DFT results

We ran ωB97M-V/SMD//B3LYP-D4 with no outer waters on the aqueous conversion of [Hf(CH4N2O)(OH)4(H2O)] (octahedral, singlet, ligand bound by 1 carbonyl O) to [Hf(CH4N2O)(OH)4(H2O)2] (pentagonal bipyramidal, singlet, ligand bound by 1 carbonyl O) (balanced by liquid water; ligand, in any protonation state: urea) (remark: not checked against measurements) and found that its change in standard Gibbs free energy at 25 °C is 36.0 kJ mol⁻¹.

When the aqueous conversion of [Sc(C2H5NO2)(OH)(H2O)4]²⁺ (pentagonal bipyramidal, singlet, ligand bound by 2 carboxyl O, protonated at amine N) to [Sc(C2H5NO2)(OH)(H2O)5]²⁺ (capped octahedral, singlet, ligand bound by 1 carboxyl O, protonated at amine N) (balanced by liquid water; ligand, in any protonation state: glycinate) is calculated with r²SCAN-D4/SMD//B3LYP-D4 with no outer waters (remark: not checked against measurements), the change in standard Gibbs free energy at 25 °C is 7.6 kJ mol⁻¹.